At the r2SCAN level, CaYCo2Al intermetallic [Imm2, orthorhombic] shows a bulk modulus B_0 of 83 GPa.

At the SevenNet-l3i5 (machine-learned potential) level, LaZrNbO6 [P-31c] shows a bulk modulus B_0 of 127 GPa.

According to SevenNet-0 (machine-learned potential), AuRbCs4O2S [P4/mmm, tetragonal] has a bulk modulus B_0 of 19 GPa.

At the EAM (force field) level, TiW4 intermetallic [I4/m, tetragonal] shows a bulk modulus B_0 of 246 GPa.

According to PET-OMat-S (machine-learned potential), Al8PAs5Sb2 [R3m, rhombohedral] has a bulk modulus B_0 of 63 GPa.

According to r2SCAN, the manganese carbide Mn2C [P63/mmc, hexagonal] (in the Mn2N lattice) has a bulk modulus B_0 of 359 GPa.

According to r2SCAN, the mercury aluminum telluride HgAl2Te4 [P-42m, tetragonal] has a bulk modulus B_0 of 34 GPa.

According to PBEsol, ScPO4 [Cmcm, orthorhombic] has a bulk modulus B_0 of 97 GPa.

According to PBEsol, VNiGa intermetallic [P63/mmc, hexagonal] has a bulk modulus B_0 of 189 GPa.

According to r2SCAN, the magnesium lutetium sulfide MgLu2S3 [P-3m1, trigonal] has a bulk modulus B_0 of 94 GPa.

At the MACE-MPA-0 (machine-learned potential) level, Ir3Fe3Pt intermetallic [Cmcm, orthorhombic] shows a bulk modulus B_0 of 224 GPa.

At the r2SCAN level, NbIr2 intermetallic [P6/mmm, hexagonal] shows a bulk modulus B_0 of 295 GPa.

At the PET-OMat-S (machine-learned potential) level, IrPd2 intermetallic [I4/mmm, tetragonal] (in the CoPd2 lattice) shows a bulk modulus B_0 of 301 GPa.

According to SevenNet-0+D3(BJ) (machine-learned potential), C10H15N3S8 [P1, triclinic] has a bulk modulus B_0 of 15 GPa.

At the PBEsol level, Hf3Ta3In2 intermetallic [I4mm, tetragonal] shows a bulk modulus B_0 of 133 GPa.

At the PBEsol level, HfNbGaC [P-6m2] (on the lattice of TiNbGaC) shows a bulk modulus B_0 of 250 GPa.